In adatom on free-standing 1H-MoS2 monolayer with a MoS_3 vacancy cut from the upper face, one Mo removed with three of its S neighbours by r²SCAN+rVV10 (remark: this method missed its lab check) -> binding energy (at its deepest site, against the free atom, positive if bound) 2.65 eV, energy relative to the free atom (at the transition state for passing through) -2.08 eV, energy relative to bulk In (at its deepest site) -0.01 eV, energy relative to bulk In (at the transition state for passing through) 0.56 eV, energy relative to an adatom on the pristine sheet (at its deepest site) -1.25 eV, energy relative to an adatom on the pristine sheet (at the transition state for passing through) -0.68 eV